DFT results

[HSE06] SrPbN2 [I-42d, no. 122]: density = 7.322 g/cm³, average nearest-neighbor distance = 2.271 Å, lattice constant a = 6.021 Å, lattice constant c = 8.079 Å, average Pb-site bond length (4 nearest neighbors) = 2.174 Å
[r2SCAN] Na2H2ClF3 [Pm, no. 6]: density = 2.073 g/cm³, average nearest-neighbor distance = 1.461 Å, lattice constant a = 4.825 Å, length of lattice vector b = 3.614 Å, lattice constant c = 6.457 Å, lattice parameter β (conventional cell) = 92.45 deg
[r2SCAN] L12 ZrPt3 [Pm-3m, no. 221]: density = 17.27 g/cm³, average nearest-neighbor distance = 2.844 Å, lattice constant a = 4.022 Å, average Zr-site bond length (12 nearest neighbors) = 2.844 Å [experiment: a = 3.99 Å]
[PBEsol] bismuth(III) telluride (Bi2Te3) [R-3c, no. 167]: density = 7.134 g/cm³, average nearest-neighbor distance = 3.115 Å, lattice constant a = 7.866 Å, lattice constant c = 20.87 Å, average Te-site bond length (8 nearest neighbors) = 3.634 Å [experiment: Bi2Te3 (rhombohedral, R-3m): density = 7.7 g/cm³ (293 K)]
[r2SCAN] Ni3In2Ag [P6/mmm, no. 191]: density = 8.523 g/cm³, average nearest-neighbor distance = 2.600 Å, lattice constant a = 5.174 Å, lattice constant c = 4.315 Å, average Ag-site bond length (6 nearest neighbors) = 2.587 Å
[r2SCAN] ordered Hf0.5Zr0.5Rh2 [F-43m, no. 216]: density = 11.60 g/cm³, average nearest-neighbor distance = 2.728 Å, lattice constant a = 7.307 Å, average Rh-site bond length (6 nearest neighbors) = 2.583 Å
[r2SCAN] Ca4AlCo3O10 [Cm]: density = 4.121 g/cm³, average nearest-neighbor distance = 1.929 Å, lattice constant a = 7.522 Å, length of lattice vector b = 14.92 Å, lattice constant c = 5.196 Å, lattice parameter β (conventional cell) = 133.6 deg
[r2SCAN] Na6OPo2 [P-3m1, no. 164]: density = 4.281 g/cm³, average nearest-neighbor distance = 2.516 Å, lattice constant a = 6.909 Å, lattice constant c = 5.366 Å, average distance from the Na site to its first coordination shell = 2.278 Å
[HSE06] YAgOTe [R-3m]: density = 6.765 g/cm³, average nearest-neighbor distance = 2.479 Å, lattice constant a = 4.124 Å, lattice constant c = 34.03 Å, average Te-site bond length (10 nearest neighbors) = 3.153 Å
[r2SCAN] CdAlPSe [R3m]: density = 4.320 g/cm³, average nearest-neighbor distance = 2.442 Å, lattice constant a = 4.021 Å, lattice constant c = 20.54 Å, average Cd-site bond length (4 nearest neighbors) = 2.602 Å
[r2SCAN] BeAu2SnS4 [I-4, no. 82]: density = 6.475 g/cm³, average nearest-neighbor distance = 2.256 Å, lattice constant a = 5.628 Å, lattice constant c = 10.53 Å, average Au-site bond length (4 nearest neighbors) = 2.513 Å
[r2SCAN] ScPt2Ga [P6_3/mmc, no. 194]: density = 12.29 g/cm³, average nearest-neighbor distance = 2.641 Å, lattice constant a = 4.260 Å, lattice constant c = 8.678 Å, average Sc-site bond length (8 nearest neighbors) = 2.857 Å
[r2SCAN] Sn3AsO4F3 [R3, no. 146]: density = 4.536 g/cm³, average nearest-neighbor distance = 1.901 Å, lattice constant a = 12.15 Å, lattice constant c = 4.745 Å
[r2SCAN] CaSnF6 [Fm-3m, no. 225]: density = 3.028 g/cm³, average nearest-neighbor distance = 2.003 Å, lattice constant a = 8.427 Å, average Sn-site bond length (6 nearest neighbors) = 1.968 Å
[r2SCAN] Ag2InAuSn2 [P-4m2]: density = 9.042 g/cm³, average nearest-neighbor distance = 2.835 Å, lattice constant a = 4.549 Å, lattice constant c = 6.789 Å, average Ag-site bond length (8 nearest neighbors) = 2.838 Å
[r2SCAN] Cs2SbO3F [I4mm, no. 107]: density = 5.859 g/cm³, average nearest-neighbor distance = 2.242 Å, lattice constant a = 4.029 Å, lattice constant c = 15.88 Å, average Cs-site bond length (9 nearest neighbors) = 3.100 Å